Computed values

| Compound | Space group | System | Functional | Remark | Substitution energy [eV] |
|---|---|---|---|---|---|
| CdInSbTe | No. 160 | substitutional Si impurity at the Sb site, 1 out of 7 | r2SCAN+D3(BJ)-ATM+SOC | doubtful: it includes the strain energy of another functional's geometry | 1.37 |